PBEsol ΔSCF on r2SCAN+rVV10 geometries run on monoclinic HfO2 with a fluorinated (001) face carrying bridging fluorine at an areal density of 7.6 nm⁻², surface Hf atom (bonded to 4 O and 2 F, and to N of the adsorbate; 1.0 Å below the adsorbate-free surface's top heavy atom) beside intact adsorbed aniline, coverage 0.95 per nm² (remark: its lab check passed, but had no case like this; one of several forms of this termination; the surface is metastable, as it has a lower form; its calibration, in a metal, may not carry over; less sure for a transition metal in a compound) finished: E_B(Hf 4f7/2) (adsorbate-free surface E_vac = 0, calibrated to one experimental line) = 22.11 eV